HfVNi4 [Pmmn, no. 59] / DFT-PBEsol / formation energy: -0.34 eV per atom
Mg3Cd2S5 [R3m] / r²SCAN+rVV10 / density: 3.719 g/cm³ / mean distance to the nearest neighbour: 2.483 Å / lattice constant a: 3.822 Å / lattice constant c: 48.50 Å / mean distance from the Mg site to its 3 nearest neighbours: 2.486 Å
GaAl4N2P3 [R3m, no. 160], -0.8% equibiaxial strain in (10-10) / BEEF-vdW / energy relative to the unstrained cell: 1.347 meV/atom / mean in-plane stress, positive in tension: -1.619 GPa
scandium phosphide [P-6m2, no. 187] / hybrid DFT (HSE06) / density of states within about 0.2 eV of the Fermi level: 0.056 states/eV per atom